Q: What does PBE0-D3(BJ) on r2SCAN+rVV10 geometries give for the reaction Zn-O + H2 → Zn-H + H-O of one molecule with one Zn-O bond in InGaZnO4 in non-crystalline form (lowest found in a search over such bonds) (remark: barely checked against measurements; a learned potential made the glass; probably about 0.2 eV too low, to judge by coupled cluster on molecules; the search is unsure in glasses with a metal; reducing the cations instead may be far more favourable)?
A: The barrier height ΔE‡ relative to the infinitely separated molecule and glass is 0.90 eV.

Task: estimate the r2SCAN on r2SCAN+rVV10 geometries result for the reaction Ge-Ge + HCl → Ge-Cl + H-Ge of one molecule with one Ge-Ge bond in GeSe in non-crystalline form (mean over 3 typical bonds) (remark: barely checked against measurements; a learned potential made the glass; probably about 0.2 eV too low, to judge by coupled cluster on molecules; many such bonds gave no path; at some sites a higher saddle may lie on the way).
Answer: barrier height ΔE‡ relative to the infinitely separated molecule and glass 2.00 eV and activation energy relative to the molecule's lowest-energy state next to the bond 1.48 eV

Task: estimate the rev-vdW-DF2//r2SCAN+rVV10 result for the etch step (*N)3SiF + HCl(g) → (*N)2SiClF + *NH (HCl breaking the Si-N back bond) on amorphous Si3N4 functionalized with NH2 (4.3/nm²) and NH (4.3/nm²) (at the Si that starts bonded to F at 1.60, N at 1.73, N at 1.76 and N at 1.78 Å, whose 1.73 Å bond breaks, 1.16 nm² cell) (remark: r2SCAN+rVV10 missed its lab check on barriers; a higher saddle may lie on the way; a lower path may exist; its edge-sharing tetrahedra may be unusually reactive; one patch of a glass that a learned potential made; one site of one small amorphous model; the surface is metastable, as it has a lower form).
Answer: transition state energy E_TS referenced to the free reactants 0.49 eV

Task: estimate the rev-vdW-DF2 on r2SCAN+rVV10 geometries result for the reaction Te-O + H2O → Te-OH + H-O of one molecule with one Te-O bond in TeO2 in non-crystalline form (at one 2.13 Å bond picked for a low transition state, with the attacked Te bonded to 4 O, and the leaving O to 2 Te at an angle of 112° to the bond) (remark: barely checked against measurements; a learned potential made the glass; probably about 0.2 eV too low, to judge by coupled cluster on molecules; a higher saddle may lie on the way).
Answer: barrier height ΔE‡ relative to the infinitely separated molecule and glass 0.03 eV